Within transition-state theory on optB88-vdW//r2SCAN+rVV10, MoO2Cl2 adsorbed on a full inhibitor layer of HCOOH (bound by HCOOH + NH2* → CHO2* + NH3; 4.3 per nm²) on a-Si3N4 with 4.3 NH2/nm² and 4.3 NH/nm² (lateral cell area 1.16 nm², under 10 Pa of gas) (remark: not checked against measurements; one patch of a glass that a learned potential made; the slab has a lower form; with estimated vibrations) is found to have a log10(equilibrium coverage) of the molecularly adsorbed species at 400 °C, as a fraction of sites and with reactions neglected of -7.1.